DFT results

compound	symmetry	system	method	remark	result	lab value
rhombohedral TiMoCN	R3m, #160	on the lattice of ZrMoCN	WC	-	density of states within about 0.2 eV of the Fermi level 0.465 states/eV per atom; mean Fermi velocity 4.278 10⁵ m/s	-
orthorhombic InNi4	Immm, #71	-	r2SCAN	-	density of states within about 0.2 eV of the Fermi level 0.815 states/eV per atom; spin polarisation near the Fermi level -52.31 %; largest spin moment on one atom 0.696 μB	-
cubic TiMnFe4	F-43m, #216	+3.38% shear strain between [001] and [110]	PBEsol	-	density of states within about 0.2 eV of the Fermi level 0.855 states/eV per atom; spin polarisation near the Fermi level 16.06 %; largest spin moment on one atom 3.183 μB; energy relative to the unstrained cell 4.809 meV/atom; shear stress 3.781 GPa	-
rhombohedral Sc4CoPd2Zn	R-3m, #166	-	r2SCAN	-	density of states within about 0.2 eV of the Fermi level 0.569 states/eV per atom; shear modulus (Hill average) 43.45 GPa; Young's modulus (Hill average) 115.2 GPa; elastic constant C11 167.9 GPa; elastic constant C12 85.98 GPa; elastic constant C13 79.68 GPa	-
3R-Nb2CS2	-	-	r²SCAN+rVV10	-	density of states within about 0.2 eV of the Fermi level 0.310 states/eV per atom	-
tetragonal Mn3Ir	I4/mmm, #139	+1.2% biaxial strain in the (001) plane	r2SCAN	doubtful	density of states within about 0.2 eV of the Fermi level 0.774 states/eV per atom; spin polarisation near the Fermi level -16.15 %; largest spin moment on one atom 3.149 μB	unstrained Mn3Ir (phase not stated): ordered moment = 2.6 μB (for Mn)
rhombohedral Mg2IrZnO6	R3, #146	-	OFR2	-	density of states within about 0.2 eV of the Fermi level 0.708 states/eV per atom	-
half-Heusler ErNiSb	-	+2% biaxial strain in the (110) plane, other dimensions held	r2SCAN	-	density of states within about 0.2 eV of the Fermi level 2.097 states/eV per atom; mean Fermi velocity 0.179 10⁵ m/s; spin polarisation near the Fermi level -98.87 %; largest spin moment on one atom 2.936 μB; energy relative to the unstrained cell 11.72 meV/atom; mean in-plane stress, positive in tension 4.201 GPa	-
tetragonal Ru3Pt2NiAl2	P4/mmm, #123	+1.8% shear strain between [001] and [110]	PBEsol	-	density of states within about 0.2 eV of the Fermi level 0.926 states/eV per atom; energy relative to the unstrained cell 2.336 meV/atom; shear stress 3.128 GPa	-
hexagonal TiPdGe	P-62m, #189	-	optB88-vdW	-	density of states within about 0.2 eV of the Fermi level 0.540 states/eV per atom	-
orthorhombic Pd3Au4	Immm, #71	-	PBEsol	-	density of states within about 0.2 eV of the Fermi level 0.488 states/eV per atom	-
tetragonal Pt4NiCu5	P4/mmm, #123	-1% biaxial strain in the (001) plane	LDA	doubtful	density of states within about 0.2 eV of the Fermi level 1.051 states/eV per atom; spin polarisation near the Fermi level -18.29 %; largest spin moment on one atom 0.294 μB	-
Y4N3	R-3m	-	PBEsol	-	density of states within about 0.2 eV of the Fermi level 0.225 states/eV per atom	-
monoclinic La4IrSeS2	P2/m, #10	+2.4% uniaxial strain along [001], other dimensions held	PBEsol	-	density of states within about 0.2 eV of the Fermi level 0.759 states/eV per atom; energy relative to the unstrained cell 4.973 meV/atom; uniaxial stress, positive in tension 2.635 GPa	-
V2Nb7	C2/m	at 2 GPa	PBEsol	-	density of states within about 0.2 eV of the Fermi level 1.532 states/eV per atom; shear modulus (Hill average) 30.54 GPa; Young's modulus (Hill average) 86.94 GPa; Poisson's ratio (Hill average) 0.423; longitudinal speed of sound in a polycrystal 5.212 km/s; transverse speed of sound in a polycrystal 1.898 km/s	-
Zn8AlGa	C2/m	-1.5% biaxial strain in the (001) plane, other dimensions held	PBEsol	-	density of states within about 0.2 eV of the Fermi level 0.285 states/eV per atom; mean in-plane stress, positive in tension -3.156 GPa	-
hexagonal MoN	P63/mmc, #194	+2.4% uniaxial strain along [1-100]	r²SCAN+SOC	-	density of states within about 0.2 eV of the Fermi level 0.369 states/eV per atom; energy relative to the unstrained cell 9.107 meV/atom; uniaxial stress, positive in tension 12.11 GPa	-
cubic Pd6BBi2	Fm-3m, #225	-	TM	-	density of states within about 0.2 eV of the Fermi level 0.531 states/eV per atom	-
tetragonal W5Ta	P4/mmm, #123	-	PBEsol	-	density of states within about 0.2 eV of the Fermi level 0.403 states/eV per atom	-
Sr2Os4GeP3	Amm2	at 6 GPa	N12	-	density of states within about 0.2 eV of the Fermi level 0.364 states/eV per atom	-
YSi2	P6/mmm	+1.12% shear strain between [1-100] and [11-20]	SOGGA	-	density of states within about 0.2 eV of the Fermi level 0.577 states/eV per atom; mean Fermi velocity 6.940 10⁵ m/s	-
cubic Ti3Sn	Pm-3m, #221	+2.4% biaxial strain in the (110) plane	WC	-	density of states within about 0.2 eV of the Fermi level 1.547 states/eV per atom; mean Fermi velocity 1.754 10⁵ m/s	-
monoclinic Nb3TaVN5	Cm, #8	+1% biaxial strain in the (001) plane	r2SCAN	doubtful: the average over energy may be far from the value at the Fermi level itself, and can even change the other way	density of states within about 0.2 eV of the Fermi level 0.098 states/eV per atom	-
ZrMoSi	P-62m	-	AM05	-	density of states within about 0.2 eV of the Fermi level 1.079 states/eV per atom	-
cubic Hf3Pt	Pm-3n, #223	on the lattice of Ti3Pt	PBEsol	-	density of states within about 0.2 eV of the Fermi level 0.877 states/eV per atom	-
trigonal PbCdSnTe3	P3m1, #156	-	rSCAN	-	density of states within about 0.2 eV of the Fermi level 0.025 states/eV per atom	-
orthorhombic Rh5Ag3	Pmm2, #25	on the lattice of Co5Ag3	PBEsol	-	density of states within about 0.2 eV of the Fermi level 1.174 states/eV per atom	-
tetragonal Lu2FeIn	P4/mmm, #123	on the lattice of Sc2FeIn	PBEsol+SOC	-	density of states within about 0.2 eV of the Fermi level 0.485 states/eV per atom	-
rhombohedral Ga4BN4As	R3m, #160	at 1 GPa	r²SCAN+rVV10	-	density of states within about 0.2 eV of the Fermi level 0.109 states/eV per atom	-
hexagonal ordered TiP0.5Sb0.5	P63/mmc, #194	-	LAK	-	density of states within about 0.2 eV of the Fermi level 0.357 states/eV per atom	-
hexagonal Y3Co2Zn4	P-6, #174	-	AM05	-	density of states within about 0.2 eV of the Fermi level 0.793 states/eV per atom	-
monoclinic InB3NP3	Pm, #6	-	BEEF-vdW	-	density of states within about 0.2 eV of the Fermi level 0.208 states/eV per atom	-